Calculated properties

Q: What does r²SCAN ΔSCF on r²SCAN+rVV10 geometries give for a C atom (in C6H18HfN3; bonded to 3 H and N; one of 6 alike) of reacted Hf(NMe2)4 (split into C6H18HfN3 (on O and Ti) and C2H6N (on Ti)) on bare rutile TiO2(110) (coverage 0.87 per nm²) (remark: not checked against measurements; other products may be lower)?
A: The core-level shift of C 1s, referenced to C bonded to 3 H and N in isolated Hf(NMe2)4, mean of 8 such atoms is 0.14 eV, the initial-state contribution to the C 1s core-level binding-energy shift relative to C bonded to 3 H and N in gaseous Hf(NMe2)4, averaged over 8 such atoms is 1.60 eV and the final-state part of the C 1s binding-energy shift vs. the mean of 8 C atoms bonded to 3 H and N in gas-phase Hf(NMe2)4 is -1.46 eV.